Computed values

ZrMnPTe2, two-dimensional (2D) nanosheet
functional: DFT-PBEsol
⟨dNN⟩: 2.539 Å
separation of the outermost nuclei along the surface normal: 5.995 Å
unit cell dimension a: 3.643 Å
mean distance between the manganese site and the 6 closest atoms: 2.472 Å

Au2Ag3In5Bi2 [Cm], on the lattice of Au2Ag3In5Sn2
functional: DFT-PBEsol
⟨dNN⟩: 2.835 Å
average distance from the Bi site to its first coordination shell: 3.307 Å

GaAgSSe [P-6m2, No. 187], lattice fixed to that of InGaSSe
functional: PBE+D3(BJ)
⟨dNN⟩: 2.414 Å
mean distance between the silver site and the 4 closest atoms: 2.501 Å

TaW3S5Se3 [P3m1, No. 156], lattice fixed to that of W3VS5Se3
functional: rev-vdW-DF2
⟨dNN⟩: 2.466 Å
mean distance between the tantalum site and the 6 closest atoms: 2.506 Å

WHfSbP [Imm2, No. 44], +2.4% biaxial (001) strain at constant perpendicular cell length
functional: DFT-PBE
⟨dNN⟩: 2.624 Å
shortest center-to-vertex distance in the Sb coordination polyhedron: 2.816 Å
first-shell Sb bond distance (max.): 2.941 Å

BiSb3Te6, two-dimensional (2D) nanosheet, +3% in-plane biaxial strain
functional: DFT-PBE
⟨dNN⟩: 3.058 Å
separation of the outermost nuclei along the surface normal: 7.244 Å
shortest center-to-vertex distance in the Bi coordination polyhedron: 3.122 Å
first-shell Bi bond distance (max.): 3.255 Å

Pb2HfSnO6 [Fm-3m], on the lattice of Pb2TiSnO6
functional: DFT-PBE
⟨dNN⟩: 2.185 Å
mean distance between the hafnium site and the 6 closest atoms: 2.028 Å

MgNi2In [Fm-3m], on the lattice of MgAg2In
functional: DFT-PBE
⟨dNN⟩: 2.930 Å
mean distance between the nickel site and the 8 closest atoms: 2.930 Å

Co2NiCu [Pmm2], -3.6% biaxial strain in the (001) plane, other dimensions held
functional: DFT-PBEsol
⟨dNN⟩: 2.372 Å
shortest center-to-vertex distance in the Ni coordination polyhedron: 2.372 Å
first-shell Ni bond distance (max.): 2.440 Å

MnIrSb [F-43m, No. 216], lattice fixed to that of NiMnSb
functional: DFT-PBEsol
⟨dNN⟩: 2.520 Å
mean distance between the iridium site and the 8 closest atoms: 2.520 Å

ordered SnTe0.75Se0.25, two-dimensional (2D) nanosheet, lattice fixed to that of Ge4Te3Se
functional: DFT-PBE
⟨dNN⟩: 2.942 Å
separation of the outermost nuclei along the surface normal: 3.561 Å
average distance from the Sn site to its first coordination shell: 3.028 Å

CdS, two-dimensional (2D) nanosheet
functional: DFT-PBEsol
remark: doubtful
⟨dNN⟩: 2.654 Å

NbTiGe2Si2 [C2, No. 5], [100], [010] shear strain component = +1.5%
functional: DFT-PBE
⟨dNN⟩: 2.597 Å
shortest center-to-vertex distance in the Nb coordination polyhedron: 2.623 Å
first-shell Nb bond distance (max.): 2.886 Å

Fe4ScY [F-43m, No. 216], -1.5% biaxial (001) strain at constant perpendicular cell length
functional: DFT-PBEsol
⟨dNN⟩: 2.567 Å
shortest center-to-vertex distance in the Fe coordination polyhedron: 2.422 Å
first-shell Fe bond distance (max.): 2.459 Å

Ga4N2PAs [P3m1], +2.25% uniaxial strain along [0001], other dimensions held
functional: DFT-PBE
⟨dNN⟩: 2.149 Å
shortest center-to-vertex distance in the N coordination polyhedron: 1.996 Å
first-shell N bond distance (max.): 2.152 Å

HfS2, sheet
functional: DFT (LDA)
⟨dNN⟩: 2.511 Å
separation of the outermost nuclei along the surface normal: 2.877 Å
unit cell dimension a: 3.564 Å
mean distance between the hafnium site and the 6 closest atoms: 2.511 Å

ordered Mg0.5Zn0.5O [Cm, No. 8], [100], [010] shear strain component = +4.5%
functional: DFT-PBE
⟨dNN⟩: 1.990 Å
shortest center-to-vertex distance in the Zn coordination polyhedron: 1.994 Å
first-shell Zn bond distance (max.): 2.022 Å

Al7SrBaGe [P4mm, No. 99], +3% biaxial (001) strain at constant perpendicular cell length
functional: DFT-PBE
⟨dNN⟩: 2.881 Å
shortest center-to-vertex distance in the Sr coordination polyhedron: 3.569 Å
first-shell Sr bond distance (max.): 3.582 Å

ZrK2O3 [Pnma, No. 62], [001], [010] shear strain component = +2.25%
functional: DFT-r2SCAN
⟨dNN⟩: 2.219 Å
shortest center-to-vertex distance in the O coordination polyhedron: 1.909 Å
first-shell O bond distance (max.): 2.109 Å

alpha-cristobalite SiO2 [P43212, No. 96], under uniaxial strain of +2% in the [110] direction, other dimensions fixed
functional: DFT-PBE
⟨dNN⟩: 1.635 Å
shortest center-to-vertex distance in the Si coordination polyhedron: 1.635 Å
first-shell Si bond distance (max.): 1.636 Å

MoO2, two-dimensional (2D) nanosheet
functional: DFT-PBE
⟨dNN⟩: 2.041 Å
separation of the outermost nuclei along the surface normal: 2.454 Å
unit cell dimension a: 2.826 Å
mean distance between the molybdenum site and the 6 closest atoms: 2.041 Å

TiSrB4C4 [P4/m, No. 83], lattice fixed to that of SrZrB4C4
functional: DFT-PBEsol
⟨dNN⟩: 1.749 Å
mean distance between the titanium site and the 16 closest atoms: 2.655 Å

ordered Hf0.75Ti0.25O2 [P4/mmm, No. 123], lattice fixed to that of Hf3ZrO8
functional: DFT-PBE
⟨dNN⟩: 2.200 Å
mean distance between the titanium site and the 8 closest atoms: 2.178 Å

Sc4AsN3 [Cm, No. 8], lattice fixed to that of In4AsN3
functional: DFT-r2SCAN
⟨dNN⟩: 2.133 Å
average distance from the Sc site to its first coordination shell: 2.243 Å

paramelaconite (Cu4O3), +3.6% biaxial (001) strain at constant perpendicular cell length
functional: DFT (LDA)
⟨dNN⟩: 1.870 Å
shortest center-to-vertex distance in the O coordination polyhedron: 1.834 Å
first-shell O bond distance (max.): 2.007 Å

HfAl2SrO6 [P4/mmm, No. 123], lattice fixed to that of BaAl2HfO6
functional: DFT-r2SCAN
⟨dNN⟩: 1.996 Å
mean distance between the strontium site and the 12 closest atoms: 2.764 Å

ordered W0.5Mo0.5S2, two-dimensional (2D) nanosheet, -1% in-plane biaxial strain
functional: DFT-PBE
⟨dNN⟩: 2.408 Å
separation of the outermost nuclei along the surface normal: 3.157 Å
shortest center-to-vertex distance in the S coordination polyhedron: 2.405 Å
first-shell S bond distance (max.): 2.414 Å

Y2CsCAs [P4mm, No. 99], +1% biaxial (001) strain at constant perpendicular cell length
functional: DFT-PBE
⟨dNN⟩: 2.759 Å
shortest center-to-vertex distance in the Cs coordination polyhedron: 3.467 Å
first-shell Cs bond distance (max.): 3.467 Å

NaAgHI [P4mm, No. 99], lattice fixed to that of KNaHI
functional: DFT-PBE
⟨dNN⟩: 2.492 Å
mean distance between the silver site and the 4 closest atoms: 2.978 Å

ordered In0.5Ga0.5FeO3 [P-3m1, No. 164], +1.5% biaxial (10-10) strain at constant perpendicular cell length
functional: DFT-PBE
⟨dNN⟩: 2.021 Å
shortest center-to-vertex distance in the Ga coordination polyhedron: 2.112 Å
first-shell Ga bond distance (max.): 2.146 Å

GaInS3, two-dimensional (2D) nanosheet, lattice fixed to that of InGaSe3
functional: DFT-PBE
⟨dNN⟩: 2.419 Å
separation of the outermost nuclei along the surface normal: 5.918 Å
average distance from the S site to its first coordination shell: 2.486 Å

ZrTi3Te4P2, sheet, +3% biaxial strain in its plane
functional: DFT-PBEsol
⟨dNN⟩: 2.623 Å
separation of the outermost nuclei along the surface normal: 6.263 Å
shortest center-to-vertex distance in the Ti coordination polyhedron: 2.472 Å
first-shell Ti bond distance (max.): 2.818 Å